InPS2Se2 (space group P1) by evGW0@r²SCAN -> calculated bandgap 3.27 eV
W3S2Se2Te2 (space group P3m1), -3% biaxial strain in the (0001) plane by rev-vdW-DF2 (remark: doubtful: the gap is so narrow that the bands may be crossed or inverted) -> calculated bandgap 0.04 eV
AgFe3Ti8 (space group P4/mmm) by DFT-PBEsol -> c33 215.9 GPa, c44 65.98 GPa, ν_VRH 0.306, polycrystalline longitudinal sound velocity 6.174 km s⁻¹, transverse sound velocity v_t of the polycrystalline aggregate 3.263 km s⁻¹, elastic Debye temperature θ_D 446.3 K
SnZnY2O6 (space group C2/m), at 5 GPa by GLLB-SC -> calculated bandgap 4.96 eV